Calculated properties

Compound, Space group, Case, Method, Result
ZrRhGa, "P-62m, hexagonal", -, DFT-HSE06, volume 17 Å³/atom
Ta5CN4, "R-3m, rhombohedral", -, DFT (LDA), calculated band gap 0.0 eV
SiBi3O7, C2221, -, DFT-r2SCAN, energy of formation -1.6 eV/atom
ScRhCoSi2, "C2, monoclinic", -0.5% uniaxial deformation along [100], DFT-PBEsol, "density of states within about 0.4 eV of the Fermi level 0.509 states/eV per atom; energy relative to the unstrained cell 0.291 meV/atom; uniaxial stress, positive in tension -1.384 GPa"